{"compound": "diamond cubic silicon", "space_group": "Fd-3m", "system": "hafnium substitutional, neutral, Hf relaxed off the site", "method": "PBEsol (partly with r²SCAN force constants) + T-matrix and Boltzmann transport", "remark": "the same calculation in r2SCAN missed its lab check; from a small supercell, whose images affect the defect strongly", "threshold defect concentration (lowering the lattice thermal conductivity at 300 K by 10%) [cm⁻³]": 9.3e+17, "threshold defect concentration (lowering the lattice thermal conductivity at 300 K by 50%) [cm⁻³]": 2.5e+19}
{"compound": "polar orthorhombic (Pca21) ZrO2 with Sc on 6.25% of the cation sites and compensating vacancies on 1.56% of the O sites", "system": "clamped to the polar phase's (001) plane at -2% biaxial strain, in its own lowest orientation, one quasi-random Zr30Sc2O63 cell", "method": "DFT-LDA", "remark": "not checked against measurements", "shortest edge of the pseudocubic cell [Å]": 4.915, "middle edge of the pseudocubic cell [Å]": 5.097, "longest edge of the pseudocubic cell [Å]": 5.228}
{"compound": "tetragonal BaCd11", "space_group": "I41/amd", "system": "r2SCAN structure", "method": "r²SCAN + SOC + Boltzmann transport with a constant mean free path", "remark": "the same calculation in r2SCAN missed its lab check; the mean Hall coefficient's sign depends on the scattering that is assumed", "ordinary weak-field Hall coefficient at 295 K (negative if electron-like) (field along a) [×10⁻¹⁰ m³/C]": 2.79, "ordinary weak-field Hall coefficient at 295 K (negative if electron-like) (field along c) [×10⁻¹⁰ m³/C]": -4.58, "ordinary weak-field Hall coefficient at 295 K (negative if electron-like) (averaged over directions) [×10⁻¹⁰ m³/C]": 0.333}
{"compound": "gas-phase dissociative electron attachment e⁻ + MoCl(OEt) → MoCl + OEt⁻", "method": "CCSD(T)//ωB97X-D3(BJ)", "remark": "not checked against measurements", "thermochemical threshold energy at 0 K [eV]": 2.03}
{"compound": "electron-induced heterolytic cleavage CoOI2 → CoI2⁺ + O⁻ in the gas phase", "method": "ωB97M-V//ωB97X-D3(BJ)", "remark": "not checked against measurements; a ground state's spin is unsure", "thermochemical threshold energy at 0 K [eV]": 9.85}
{"compound": "amorphous InGaZnO4 with 6.9×10¹⁴ OH/cm²", "system": "reaction aniline → NHPh* + H* (by N-H scission), 1.16 nm² cell", "method": "optB88-vdW//r²SCAN+rVV10", "remark": "r2SCAN+rVV10 missed its lab check on barriers; one patch of a glass that a learned potential made; the slab has a lower form", "activation barrier (from the adsorbed state) [eV]": 0.43, "transition-state energy (relative to the separated reactants) [eV]": -0.74}
{"compound": "TiN(001)/a-ZrO2/TiN(001) stack", "system": "Zr atom (bonded to 6 O at 2.01 to 2.38 Å; 5.3 Å into the amorphous ZrO2 from the electrode's outer plane) in a stack", "method": "r²SCAN", "remark": "one small model of the interface; the stack has a lower, rebuilt form", "Bader charge of Zr (ground state) [e]": 2.64}
{"compound": "the transition state of the gas-phase addition RuOF4 + CH3OH → Ru(CH3O)(OH)F4", "system": "singlet path", "method": "ωB97X-D3(BJ)", "remark": "spin-contaminated", "H-O distance (breaking bond) [Å]": 1.31, "H-O Mayer bond order (breaking bond)": 0.34, "Ru-O distance (forming bond) [Å]": 1.99, "Ru-O Mayer bond order (forming bond)": 0.78, "H-O distance (forming bond) [Å]": 1.16, "H-O Mayer bond order (forming bond)": 0.56}